DFT results

DFT-r2SCAN predicts that SrMg2AgAu4 [R-3m, no. 166] has a shear modulus of elasticity of 18.0 GPa, a Young modulus of 49.4 GPa, a Poisson's coefficient ν of 0.37, a D_calc of 10 g/cm3, a bulk modulus −V(∂P/∂V) of 61.2 GPa and a universal anisotropy of 3.3.